First-principles data

[ωB97M-V/SMD//B3LYP-D4] the transition state in the aqueous oxidation of the Ge-Ge bond of GeH3-GeH3 (a cluster model of germanium) by H2O2 with HCl, 3 further explicit waters, etchant at 1 mol/L, its parts already together, one-step oxidation; at this point: 2 Ge-O bonds form, Ge-Ge breaks, O-O breaks and H transfer (remark: probably too high, as this functional overestimates saddles with a long O-O bond): Wiberg bond order between the central Ge and the leaving Ge = 0.73, IAO net charge q(Ge) of the central atom = 0.36 e, charge of the departing Ge atom in the intrinsic atomic orbital basis = 0.36 e, Wiberg index of the developing Ge···O bond = 0.21
[ωB97M-V/SMD//B3LYP-D4] the first transition state in the aqueous cleavage of the Ge-Ge bond of GeH2(GeH3)-GeH3 (a cluster model of germanium) by HF2⁻, no further explicit waters, etchant at 1 mol/L, direct path with no adduct; at this point: Ge-F forms and Ge-Ge breaks: Wiberg bond order between the central Ge and the leaving Ge = 0.54, IAO net charge q(Ge) of the central atom = 0.52 e, charge of the departing Ge atom in the intrinsic atomic orbital basis = -0.16 e, Wiberg index of the developing Ge···F bond = 0.36
[ωB97M-V/SMD//B3LYP-D4] aqueous-phase Ge(GeH3)(OH)F-GeH3, reactant, before attack at the bond written as a dash: Wiberg bond order between the central Ge and the leaving Ge = 0.94, IAO net charge q(Ge) of the central atom = 0.97 e, charge of the departing Ge atom in the intrinsic atomic orbital basis = 0.29 e, ε_HOMO = -9.304 eV, lowest virtual orbital energy ε_L (possibly a diffuse state) = 0.899 eV
[ωB97M-V/SMD//B3LYP-D4] first intermediate in the aqueous cleavage of the Ge-Ge bond of Ge(OGeH3)2(GeH3)-GeH3 (a cluster model of germanium under its native oxide) by HF, 3 further explicit waters, etchant at 1 mol/L, associative path; at this point: adduct: Wiberg bond order between the central Ge and the leaving Ge = 0.92, IAO net charge q(Ge) of the central atom = 0.94 e, charge of the departing Ge atom in the intrinsic atomic orbital basis = 0.24 e, WBI of the newly formed Ge–F bond = 0.32
[ωB97M-V/SMD//B3LYP-D4] second intermediate in the aqueous cleavage of the Ge-Ge bond of Ge(OH)F2-GeH3 (a cluster model of germanium) by HF2⁻, 3 further explicit waters, etchant at 1 mol/L, associative path; at this point: adduct: Wiberg bond order between the central Ge and the leaving Ge = 0.88, IAO net charge q(Ge) of the central atom = 1.48 e, charge of the departing Ge atom in the intrinsic atomic orbital basis = 0.21 e